DFT results

In2Sc5N7 [C2/m], C2/m order with 48% unlike pairs | r²SCAN | theoretical band gap 1.38 eV
Zn2MgO3 [Cm], +1.2% biaxial strain in the (100) plane | PBEsol | energy relative to the unstrained cell 1.799 meV/atom | mean in-plane stress, positive in tension 2.156 GPa
NbTaN2 [C2], -2.4% uniaxial strain along [100] | PBE | volume 10.8 Å³ per atom
WTa [Pm-3m] | MACE-MPA-0 (machine-learned potential) | formation energy -0.11 eV per atom
AlGa3As4 [Amm2] | GFN1-xTB (tight binding) | lowest optical phonon at the zone centre (negative if imaginary) 42.77 cm⁻¹
NbTaC2 [P-6m2], on the lattice of TaNbN2 | PBEsol | lowest optical phonon at the zone centre (negative if imaginary) 144.3 cm⁻¹
AlBP2 [P3m1] | revPBE | theoretical band gap 0.56 eV
Pt2Rh [P-3m1], +0.75% biaxial strain in the (0001) plane | PBEsol | density of states within about 0.2 eV of the Fermi level 1.921 states/eV per atom | mean Fermi velocity 3.510 10⁵ m/s
Ba2CuNi2O5 [Cmmm] | r²SCAN | largest spin moment on one atom 1.500 μB
SiGe [Iba2], +2.4% biaxial strain in the (001) plane | MACE-MPA-0 (machine-learned potential) | energy relative to the unstrained cell 9.422 meV/atom | mean in-plane stress, positive in tension 3.079 GPa
magnesium germanium nitride [P3m1] | PBE+D3(BJ) | volume 12.0 Å³ per atom
AlGaP2 [Cm], Cm order with 56% unlike pairs | r²SCAN | density 3.233 g/cm³ | mean distance to the nearest neighbour 2.362 Å | lattice constant a 14.33 Å | lattice constant b 3.852 Å | lattice constant c 9.205 Å | β of the conventional cell 105.8 °